First-principles data

Compound	Space group	Functional	Remark	Mixing enthalpy with respect to P-43m H4NF and P-43m H4NCl [meV atom⁻¹]
H8N2ClF	F-43m, no. 216	r²SCAN	doubtful: the cell and its end members may not have kept one structure	44.12